Computed values

Ga<sub>4</sub>Zn<sub>3</sub>PtLa<sub>2</sub> (P-4m2, #115) | PBEsol | average DOS within approximately ±0.4 eV of the Fermi level: 0.448 states/eV per atom